Computed values

compound & symmetry & method & result \\
\hline
V7Zn & R-3m, rhombohedral & r2SCAN meta-GGA & cell volume per atom 13.4 Å3/atom \\
YBi(BO3)2 & R-3, rhombohedral & r2SCAN + spin-orbit coupling & energy separation of the spin-split valence bands 0.00 meV; valence-band spin-splitting coefficient α 0.00 eV Å; spin splitting of the conduction band 0.00 meV; conduction-band spin-splitting coefficient α 0.00 eV Å \\
Ba6Bi2AsS & P21/c, monoclinic & r2SCAN+rVV10 & average Ba Bader charge 1.22 e; average Bi Bader charge -1.94 e; average As Bader charge -1.91 e; average S Bader charge -1.53 e \\
Mg6ZnIn & P-6m2, hexagonal & r2SCAN meta-GGA & Fermi-level DOS projected onto Zn 3d orbitals (per eV per Zn atom) 0.005; Fermi-level DOS projected onto In 5s orbitals (per eV per In atom) 0.096; Fermi-level DOS projected onto In 5p orbitals (per eV per In atom) 0.44 \\